DFT results

Compound	Symmetry	Theory	Remark	Bulk modulus K [GPa]
cubic FNa3O4Se	P-43m	PBEsol	-	44
hexagonal NiSiY	P-6m2	SevenNet-l3i5 (machine-learned potential)	doubtful: it relaxed to a cell whose proportions differ from the given one's by over 8%	100